Calculated properties

Calculations on the Σ3 [1$\bar{1}$0] (774)/(558) asymmetrical tilt grain boundary in bcc tantalum with r2SCAN meta-GGA (remark: may depend on the cell's size) yield a min. Ta-Ta interatomic distance, d$_{min}$ of 2.57 Å.